According to DD-RSH-CAM, F on O's site in MgO in Fm-3m (remark: the host's gap may be too wide; this method missed its lab check) has a (+1/-1) charge transition level above the VBM of 8.20 eV and a (+1/-1) charge transition level below the CBM of 0.32 eV.